[rVV10] C4H12Br4FeN (space group F-43m): reciprocal of the direction-averaged inverse hole effective mass = 1.057 m0, Hill shear modulus = 5.02 GPa, Young's modulus (Voigt–Reuss–Hill average) = 12.97 GPa, c11 = 18.11 GPa, c12 = 6.63 GPa, c44 = 4.58 GPa